Simulation summary

Within DFT-PBEsol, Ni substituting for Cu (Ni<sub>Cu</sub>) in YCu<sub>4</sub>Al<sub>2</sub> (#139) (substitution level 1/16) is found to have a substitutional energy of -0.30 eV.
Mn substituting for Ti (Mn<sub>Ti</sub>) in Ti<sub>2</sub>NbIn (#225) (substitution level 1/16) was studied in r²SCAN+rVV10 (remark: doubtful: the cells may be in different spin or electronic states, so their differences needn't come from the stated change), where its substitutional energy equals 0.06 eV.
Ir substituting for Cu (Ir<sub>Cu</sub>) in L12 PdCu<sub>3</sub> (substitution level 1/24) was studied in MACE-MPA-0 (machine-learned potential), where its substitutional energy equals 0.95 eV.
Within SevenNet-0 (machine-learned potential), O substituting for N (O<sub>N</sub>) (next to 3 Hf and 3 Zr) in Hf<sub>3</sub>Zr<sub>4</sub>TiN<sub>8</sub> (#166) (substitution level 1/16) is found to have a substitutional energy of -1.14 eV.
Within DFT-HSE06, Tl substituting for In (Tl<sub>In</sub>) in YInO<sub>3</sub> (#185) (substitution level 1/6) (remark: doubtful: it includes the strain energy of another functional's geometry) is found to have a substitutional energy of 2.59 eV.
Cd substituting for Al (Cd<sub>Al</sub>) in Fe<sub>2</sub>AlB<sub>2</sub> (#127) (substitution level 1/6) was studied in DFT-r2SCAN, where its substitutional energy equals 3.34 eV.
Within DFT-r2SCAN, Cd substituting for Mg (Cd<sub>Mg</sub>) (4-fold site) in Mg<sub>2</sub>SiO<sub>4</sub> (#36) (substitution level 1/20) (remark: doubtful: the cell isn't fully relaxed) is found to have a substitutional energy of 4.03 eV.
Within r²SCAN+rVV10, Sn substituting for Zn in kesterite Cu2ZnGeS4 (I-4) (1 in 5) is found to have a substitutional energy of 2.52 eV.
Within DFT-PBEsol, Zn substituting for Co (Zn<sub>Co</sub>) in Mn<sub>6</sub>IrCo (#187) (substitution level 1/6) is found to have a substitutional energy of 0.37 eV.
Bi substituting for Te (Bi<sub>Te</sub>) in ordered PtSe<sub>1.5</sub>Te<sub>0.5</sub> (#10) (substitution level 1/4) was studied in MS-PBEl (remark: doubtful: it includes the strain energy of another functional's geometry), where its substitutional energy equals 0.33 eV.
Sn substituting for Al (Sn<sub>Al</sub>) (site 9 of 9) in ordered In<sub>0.1</sub>Al<sub>0.9</sub>Sb (#1) (substitution level 1/18) was studied in DFT-HSE06, where its substitutional energy equals 1.42 eV.
In substituting for Ga (In<sub>Ga</sub>) (site 4 of 4) in ordered GaSe<sub>0.25</sub>S<sub>0.75</sub> (#12) (substitution level 1/24) was studied in r²SCAN+D3(BJ), where its substitutional energy equals 0.26 eV.
Sn substituting for Ge (site 2 of 5) in Ge5Si (P21) (1 in 20) was studied in SCAN+rVV10 (remark: doubtful: it includes the strain energy of another functional's geometry), where its substitutional energy equals 0.46 eV.
Zr substituting for Ti (Zr<sub>Ti</sub>) in Ti<sub>3</sub>AlC (#221) (substitution level 1/24) was studied in MACE-MPA-0 (machine-learned potential), where its substitutional energy equals 0.43 eV.
Within BEEF-vdW, In substituting for Au (In<sub>Au</sub>) in Zr<sub>6</sub>NbAu (#12) (substitution level 1/4) (remark: doubtful: it includes the strain energy of another functional's geometry) is found to have a substitutional energy of 0.21 eV.
Hf substituting for Nb (Hf<sub>Nb</sub>) in Nb<sub>8</sub>Fe<sub>2</sub>PdSb<sub>4</sub> (#5) (substitution level 1/16) was studied in PET-OMAD-S (machine-learned potential) (remark: doubtful), where its substitutional energy equals -0.32 eV.
Within DFT-PBEsol, Ge substituting for Al (next to 2 Co, 2 Ni and 4 Pt) in CoPt3Ni2Al6 (C2/m) (1 in 12) (remark: not the ground state) is found to have a substitutional energy of 1.54 eV.
Within AM05, Zn substituting for Ge (Zn<sub>Ge</sub>) in TaGe<sub>2</sub> (#153) (substitution level 1/18) (remark: doubtful: it includes the strain energy of another functional's geometry) is found to have a substitutional energy of 0.20 eV.
Within DFT-r2SCAN, Li substituting for Mg (site 3 of 5) in Mg15Sc (P-6m2) (1 in 45) is found to have a substitutional energy of 0.08 eV.
Te substituting for As (Te<sub>As</sub>) in ordered GaP<sub>0.75</sub>As<sub>0.25</sub> (#17) (substitution level 1/4) was studied in MACE-MPA-0 (machine-learned potential), where its substitutional energy equals 0.26 eV.
Within DFT-r2SCAN, Ni substituting for Zn (Ni<sub>Zn</sub>) in Zn<sub>2</sub>Al<sub>7</sub> (#162) (substitution level 1/6) is found to have a substitutional energy of -0.90 eV.
Within r²SCAN+D3(BJ)-ATM, Ge substituting for Sn (Ge<sub>Sn</sub>) in stannite Cu<sub>2</sub>CdSnSe<sub>4</sub> (#121) (substitution level 1/4) is found to have a substitutional energy of 0.33 eV.
Within OFR2, Pb substituting for Si (Pb<sub>Si</sub>) in SrAgCuSi<sub>2</sub> (#119) (substitution level 1/10) (remark: doubtful: it includes the strain energy of another functional's geometry) is found to have a substitutional energy of 0.52 eV.
La substituting for Ca (La<sub>Ca</sub>) (site 2 of 2) in Ca<sub>3</sub>As<sub>2</sub>P (#189) (substitution level 1/18) was studied in PET-OMAD-S (machine-learned potential), where its substitutional energy equals -0.58 eV.